Computed values

* Zr in place of Ti at the interface of C54-TiSi2(111) on Si(001), 1.12×10¹⁴ per cm²: HSE (remark: an idealized interface; the same calculation in r2SCAN failed its lab check) dopant segregation energy, C54 TiSi2 bulk to interface -0.78 eV, electron Schottky barrier height shift, doped minus undoped -0.02 eV
* tetragonal TiAl(101) on an orthorhombic MoO3(100) substrate: r2SCAN+rVV10 closest atomic contact across the interface 1.84 Å, interface dipole -2.16 eV
* Si0.75Ge0.25/Si(001) heterojunction with O incorporated interstitially at the interface, areal density 1.69 × 10¹⁴ cm⁻²: r²SCAN (remark: the alloy is an ordered stand-in; a nearly equal site gives another shift) energy change on moving from the main interface site to an interstitial site in the bulk of silicon 0.05 eV, energy difference, interfacial interstitial minus principal interface site 0.00 eV, ΔE (interstitial in Si0.75Ge0.25 interior minus main interface site) -0.03 eV
* rhombohedral LaAlO3(01-12) on a body-centered cubic Nb(100) substrate, which rearranged: r2SCAN+rVV10 (remark: this method missed its lab check) normal component of the film's electronic dielectric tensor 4.43
* Pt(111) on top of corundum-type Ga2O3(01−12): r2SCAN+rVV10 equilibrium interfacial distance d_0 2.02 Å
* face-centered cubic Au(111) on a hexagonal C(0001) substrate: r2SCAN+rVV10 W_sep 0.51 J/m^2, closest atomic contact across the interface 3.44 Å, work function of the film minus that of the substrate 1.05 eV
* a-Hf0.7Nd0.3O1.85/4H-SiC insulator-semiconductor interface: r²SCAN (remark: a learned potential made the glass) mass density of the insulator 8.318 g/cm3, electronic contribution to the insulator's dielectric constant 4.094
* a-HfO2/InSb insulator-semiconductor interface: dielectric-dependent PBE0 (remark: a learned potential made the glass; this method failed its lab check) calculated band gap of the dielectric 6.233 eV
* ZrNi2Ga/3C-SiC(001) interface: r2SCAN with HSE06 band edges (remark: this method failed its lab check) Schottky barrier height for electrons 0.74 eV, Schottky barrier height for holes 1.49 eV
* TaN(10-11) (P-6m2) on a trigonal Ge2Sb2Te5(0001) substrate: r2SCAN+rVV10 (remark: this method failed a lab check: work of separation) W_sep 1.76 J/m^2
* tetragonal TaP(101) on a trigonal TiS2(0001) substrate: r2SCAN+rVV10 closest atomic contact across the interface 2.33 Å, interface dipole -1.21 eV
* Pnma Ni2Si(101) on P-3m1 CaMg2N2(10-11): r2SCAN+rVV10 with HSE06 band edges (remark: this method failed a lab check: a barrier's change between two metals on one substrate) Schottky barrier height for electrons 1.84 eV, Schottky barrier height for holes 1.47 eV